c-Zr3N4 [I-43d]; r2SCAN with HSE06 band edges; p-type Fermi-level pinning energy relative to the valence band maximum 0.12 eV; depth of the n-type pinning level below E_C -0.08 eV
Cd7ZnTe8 [F-43m], (110) surface, ending in Cd3ZnTe4 over Te, from the bulk band edges; r2SCAN+rVV10; ionisation energy 5.52 eV
Mg5SeS4 [I4/mmm], Al on Mg's site, site 4e at 0 0 0.2, in the growth that favours it most; r2SCAN with HSE06 band edges (remark: further charges may be stable); formation energy with the Fermi level at midgap 0.04 eV
HfSiO4 [I41/amd], B on Si's site next to Si on Hf's site; DFT-HSE06 (remark: the host may rearrange around B_Si–Si_Hf(+2); the host may rearrange around Si_Hf(+2)); binding energy E_b (positive if bound) for E_F at the VBM 0.80 eV